Computed values

Formula	Symmetry	Case	Theory	Remark	Result
gas-phase dissociative ionization e⁻ + Ga(CH2SiMe3)Cl2 → GaCl2⁺ + CH2SiMe3 + 2 e⁻	-	-	PBE0-D3(BJ)//ωB97X-D3(BJ)	not checked against measurements	thermodynamic threshold energy at 0 K 11.38 eV
amorphous In-Ga-Zn oxide (In:Ga:Zn = 1:1:4)	-	O atom (bonded to 1 Ga and 3 Zn at 1.87 to 2.09 Å), defect-free, quenched sample 3	r2SCAN with semicore states	such values missed their lab check; a learned potential made the glass	¹⁷O quadrupolar coupling constant C_Q 1.90 MHz
gallium nitride	P63mc, No. 186	wurtzite-type, uniaxial deformation normal to (10-10) without Poisson relaxation	DFT-PBEsol	-	Cauchy stress at 16.4% tensile strain 35.9 GPa; Cauchy stress at 18% tensile strain 35.4 GPa; Cauchy stress at 21% tensile strain 28.4 GPa
germanium	Fd-3m, No. 227	perfect dislocation with an angle of 60° between Burgers vector and line direction, Burgers vector 1/2⟨110⟩, line along ⟨110⟩, glide plane (111), core structure: shuffle set, reconstructed, split or spread over 6 Å, dipole array with cores 18 Å apart	HSE06 on r2SCAN geometries	this method missed its lab check; the cell has little or no gap, so it may not be converged; an electronic state is unsure	topmost filled level measured from the top of the bulk valence band, at a bulk gap of 0.77 eV 0.15 eV; energy of the lowest empty state with respect to the top of the bulk valence band, at a bulk energy gap of 0.77 eV 0.23 eV
amorphous In-Zn mixed oxide with a molar In-to-Zn ratio of 5:1	-	O atom (bonded to 4 In; 3.57 Å from the defect) at interstitial H (charge -1; as H on metal; nearest metals In at 1.9 Å, In at 2.0 Å, In at 2.2 Å, In at 3.2 Å and Zn at 3.3 Å)	DFT-r2SCAN	such values missed their lab check; a learned potential made the glass; usually not the lowest form at this charge	¹⁷O quadrupolar coupling constant C_Q 2.65 MHz; EFG tensor asymmetry 0.59
free pair of neutral vanadium and cesium atoms	-	lowest-energy spin-unrestricted solution found	scalar-relativistic r2SCAN	-	expectation value of S² at a separation of 1.3 Å 6.02; expectation value of S² at a separation of 1.4 Å 6.01; expectation value of S² at a separation of 1.5 Å 6.02; expectation value of S² at a separation of 1.6 Å 6.03; expectation value of S² at a separation of 1.8 Å 6.10; expectation value of S² at a separation of 2 Å 12
polar orthorhombic (Pca21) ZrO2 with Ti on 6.25% of the cation sites	-	(111) film at +1% biaxial strain, one quasi-random Zr30Ti2O64 cell, uniform polarization reversal with oxygen crossing the cation planes, through Pbcm	DFT-PBEsol	not checked against measurements	polarisation switching barrier 134.8 meV per formula unit; relative energy of the reversed state (initial state = 0, dopants not redistributed) 2.2 meV per formula unit; half the switched polarization along c 70.4 μC cm⁻²
a free-standing (-111) film of 6 cation layers cut from monoclinic (P21/c) HfO2	-	bare, doped with 1 Al for Hf and 1 F for O per 44 Å² cell, dopants in the outermost cation layer	LDA on r2SCAN+rVV10 geometries	not checked against measurements	solution energy (taking up corundum and HF and giving off monoclinic HfO2 and H2O) -0.531 eV per Al; change in vacuum-level offset upon doping (face nearer the dopants minus far face) -0.07 eV